Simulation summary

K$_{2}$CrH$_{2}$F$_{8}$ (P2$_{1}$/c, monoclinic) by r2SCAN+U => u$_{rms}$(H) along a at 298 K 0.186 angstrom, RMS atomic displacement (H, b axis, 298 K) 0.183 angstrom, rms displacement of H along c at 298 K 0.206 angstrom, u$_{rms}$(F) along a at 298 K 0.161 angstrom, RMS atomic displacement (F, b axis, 298 K) 0.157 angstrom, rms displacement of F along c at 298 K 0.179 angstrom
orthorhombic NdCoO3 (Pnma) by r2SCAN+U => u$_{rms}$(Nd) along a at 298 K 0.067 angstrom, RMS atomic displacement (Nd, b axis, 298 K) 0.061 angstrom, rms displacement of Nd along c at 298 K 0.064 angstrom, u$_{rms}$(Co) along a at 298 K 0.050 angstrom, RMS atomic displacement (Co, b axis, 298 K) 0.050 angstrom, rms displacement of Co along c at 298 K 0.050 angstrom
CdZnSe$_{2}$ (R3m, rhombohedral) by r2SCAN+rVV10 => rms displacement of Cd along c at 298 K 0.134 angstrom, rms displacement of Cd perpendicular to c at 298 K 0.147 angstrom, rms displacement of Zn along c at 298 K 0.124 angstrom, rms displacement of Zn perpendicular to c at 298 K 0.127 angstrom, rms displacement of Se along c at 298 K 0.112 angstrom, rms displacement of Se perpendicular to c at 298 K 0.119 angstrom
Ca2CoWO6 (P21/c) by r2SCAN+U => u$_{rms}$(Ca) along a at 298 K 0.084 angstrom, RMS atomic displacement (Ca, b axis, 298 K) 0.080 angstrom, rms displacement of Ca along c at 298 K 0.087 angstrom, u$_{rms}$(Co) along a at 298 K 0.069 angstrom, RMS atomic displacement (Co, b axis, 298 K) 0.069 angstrom, rms displacement of Co along c at 298 K 0.066 angstrom
Ba3Mg2Cu2P4 (P-3m1) by DFT (r2SCAN) => rms displacement of P along c at 298 K 0.094 angstrom, rms displacement of P perpendicular to c at 298 K 0.085 angstrom
GdCo$_{3}$B$_{2}$ (P6/mmm, hexagonal) by DFT (r2SCAN) => rms displacement of Gd along c at 298 K 0.054 angstrom, rms displacement of Gd perpendicular to c at 298 K 0.070 angstrom, rms displacement of Co along c at 298 K 0.067 angstrom, rms displacement of Co perpendicular to c at 298 K 0.055 angstrom, rms displacement of B along c at 298 K 0.065 angstrom, rms displacement of B perpendicular to c at 298 K 0.072 angstrom
Ag$_{2}$CdGeS$_{4}$ (Pmn2$_{1}$, orthorhombic) by DFT (r2SCAN) => u$_{rms}$(Ge) along a at 298 K 0.105 angstrom, RMS atomic displacement (Ge, b axis, 298 K) 0.110 angstrom, rms displacement of Ge along c at 298 K 0.107 angstrom, u$_{rms}$(S) along a at 298 K 0.134 angstrom, RMS atomic displacement (S, b axis, 298 K) 0.127 angstrom, rms displacement of S along c at 298 K 0.127 angstrom
LaNbO$_{4}$ (I4$_{1}$/a, tetragonal) by DFT (r2SCAN) => rms displacement of La along c at 298 K 0.071 angstrom, rms displacement of La perpendicular to c at 298 K 0.084 angstrom, rms displacement of Nb along c at 298 K 0.106 angstrom, rms displacement of Nb perpendicular to c at 298 K 0.077 angstrom, rms displacement of O along c at 298 K 0.100 angstrom, rms displacement of O perpendicular to c at 298 K 0.112 angstrom